amorphous InGaZnO4, O atom (bonded to 1 In, 1 Ga and 1 Zn; 3.60 Å from the defect) at an O vacancy (charge +2; the missing O was bonded to 1 In, 2 Ga and 1 Zn; nearest metals Ga at 2.3 Å, In at 2.4 Å, Ga at 2.5 Å, Ga at 2.8 Å and Zn at 2.9 Å); r²SCAN (remark: not checked against measurements; a learned potential made the glass; without the cell's charged background, about 0.2 eV higher per unit of positive charge; with the core hole its sign may differ); initial-state O 1s binding-energy shift (relative to its element's mean in the defect-free film): -0.16 eV; initial-state O 1s binding-energy shift (relative to the same atom without the defect): 0.05 eV
amorphous In-Ga-Zn oxide (In:Ga:Zn = 1:3:6), O atom (bonded to 1 In and 3 Zn; 3.85 Å from the defect) at an O vacancy (charge +2; the missing O was bonded to 1 In and 3 Zn; nearest metals Zn at 2.2 Å, In at 2.4 Å, Zn at 2.8 Å, Ga at 3.0 Å and Zn at 3.0 Å); r²SCAN (remark: not checked against measurements; a learned potential made the glass; without the cell's charged background, about 0.2 eV higher per unit of positive charge; with the core hole its sign may differ); initial-state O 1s binding-energy shift (relative to its element's mean in the defect-free film): 0.06 eV; initial-state O 1s binding-energy shift (relative to the same atom without the defect): 0.03 eV
amorphous In-Ga-Zn-O (In:Ga:Zn = 10:1:1), O atom (neighbours In at 2.11 Å (which has 5 O), In at 2.23 Å (6 O), In at 2.25 Å (5 O), In at 2.42 Å (5 O); 2.62 Å from the defect) at an O vacancy (charge 0; the missing O was bonded to 3 In; nearest metals In at 1.8 Å, In at 1.8 Å, In at 3.0 Å, In at 3.2 Å and In at 3.5 Å); r²SCAN (remark: not checked against measurements; a learned potential made the glass; with the core hole its sign may differ); initial-state O 1s binding-energy shift (relative to its element's mean in the defect-free film): 0.19 eV; initial-state O 1s binding-energy shift (relative to the same atom without the defect): 0.26 eV
amorphous In-Zn-O with In:Zn = 1:1, O atom (bonded to 2 In and 2 Zn; 2.87 Å from the defect) at an O vacancy (charge 0; the missing O was bonded to 3 In and 1 Zn; nearest metals Zn at 1.9 Å, In at 2.1 Å, In at 2.2 Å, In at 2.7 Å and Zn at 3.3 Å); r²SCAN (remark: not checked against measurements; a learned potential made the glass; the structure isn't a minimum in HSE06; it may ionize in a larger cell; with the core hole its sign may differ); initial-state O 1s binding-energy shift (relative to its element's mean in the defect-free film): 0.32 eV; initial-state O 1s binding-energy shift (relative to the same atom without the defect): 0.31 eV
amorphous In-Ga-Zn oxide (In:Ga:Zn = 1:3:2), O atom (bonded to 1 Ga and 2 Zn; 3.35 Å from the defect) at interstitial H (charge -1; as a hydroxyl; nearest metals Zn at 2.6 Å, In at 2.6 Å, In at 2.7 Å, Ga at 3.0 Å and Ga at 3.1 Å); r²SCAN (remark: not checked against measurements; a learned potential made the glass; metals trap two of the electrons, and in HSE06 such forms are almost never as stable as charge +1; without the cell's charged background, about 0.2 eV higher per unit of positive charge; with the core hole its sign may differ); initial-state O 1s binding-energy shift (relative to its element's mean in the defect-free film): -0.22 eV; initial-state O 1s binding-energy shift (relative to the same atom without the defect): -0.11 eV
Ga2O3 in the amorphous phase, O atom (bonded to 3 Ga; 3.47 Å from the defect) at an O vacancy holding one H (charge -1; as H on metal; the missing O was bonded to 3 Ga; nearest metals Ga at 1.6 Å, Ga at 1.6 Å, Ga at 2.1 Å, Ga at 3.3 Å and Ga at 3.4 Å); r²SCAN (remark: not checked against measurements; a learned potential made the glass; metals trap two of the electrons, and in HSE06 such forms are almost never as stable as charge +1; without the cell's charged background, about 0.2 eV higher per unit of positive charge; with the core hole its sign may differ); initial-state O 1s binding-energy shift (relative to its element's mean in the defect-free film): 0.06 eV; initial-state O 1s binding-energy shift (relative to the same atom without the defect): 0.19 eV
amorphous In-Ga-Zn-O (In:Ga:Zn = 5:1:6), O atom (bonded to 2 In and 2 Zn; to 2 In and 1 Zn without the defect; 3.32 Å from the defect) at an O vacancy (charge +2; the missing O was bonded to 1 In and 3 Zn; nearest metals Zn at 1.8 Å, Zn at 2.4 Å, Zn at 2.5 Å, Zn at 2.9 Å and In at 3.2 Å); r²SCAN (remark: not checked against measurements; a learned potential made the glass; without the cell's charged background, about 0.2 eV higher per unit of positive charge; with the core hole its sign may differ); initial-state O 1s binding-energy shift (relative to its element's mean in the defect-free film): -0.28 eV; initial-state O 1s binding-energy shift (relative to the same atom without the defect): 0.42 eV